When orthorhombic Cs9Mn5F24 (Pmmm) is calculated with r2SCAN+U (remark: the magnetic order is undecided), the magnetic moment per atom is 0.11 Bohr magnetons per atom.